Calculated properties

Formula  Method  Remark  Reaction barrier measured from the adsorbed reactant [eV]
decomposition of surface-bound CH₃CH to surface-bound CH₂CH and hydrogen adatom on Rh(100)  optB88-vdW//rev-vdW-DF2  the same calculation in rev-vdW-DF2 missed its lab check  0.50